{"formula": "amorphous SiO2 with 4.1 OH/nm²", "case": "reaction O-H* + Ru(EtCp)2 → O-Ru(EtCp)* + EtCpH (Ru(EtCp)2 = bis(ethylcyclopentadienyl)ruthenium) at a full inhibitor layer of (3-aminopropyl)triethoxysilane (bound by APTES + H* → SiC7H18NO2* + C2H6O; 1.4 per nm²), less one molecule per cell,, 10 Pa gas pressure, 1.45 nm² cell", "xc": "transition-state theory on r2SCAN+rVV10", "remark": "not checked against measurements; one patch of a glass that a learned potential made; the slab has a lower form; with estimated vibrations", "log10(A_des / s⁻¹) for the gaseous product at 250 °C": 20.5}